crystal, space group, case, method, remark, result
MoCrO6, Amm2, -, optB88-vdW, -, harmonic mean of the directional hole effective masses 1.523 m_0
ScCu2InO4, C2/m, -, PBEsol, doubtful, harmonic mean of the directional hole effective masses 3.767 m_0
CdInAlO4, R3m, "+2% uniaxial strain along [11-20], other dimensions held", PBEsol, doubtful: the differences between the cells may be largely numerical noise or rounding, harmonic mean of the directional hole effective masses 2.666 m_0
Ba₂O₆PbZr, P4/mmm, (001)-plane biaxial strain: -3%, PBE, doubtful, harmonic mean of the directional hole effective masses 0.827 m_0; energy relative to the unstrained structure 27.38 meV atom⁻¹
Al₂N₄SiZn, Pm, -, PBEsol, -, harmonic mean of the directional hole effective masses 0.938 m_0
ordered Hf₀.₅Ti₀.₅O₂, P4̄2₁m, "ε_[100] = +1%, uniaxial", r²SCAN, -, harmonic mean of the directional hole effective masses 2.439 m_0
ordered Na₀.₅Li₀.₅S, P6₃/mmc, "ε_[11̄00] = +1.6%, uniaxial", PBEsol, -, harmonic mean of the directional hole effective masses 0.680 m_0; energy relative to the unstrained structure 0.603 meV atom⁻¹; σ_uniaxial (tensile > 0) 0.684 GPa
tetragonal γ-AlLiO₂, -, (001)-plane biaxial strain: -0.5%, PBE, -, harmonic mean of the directional hole effective masses 2.485 m_0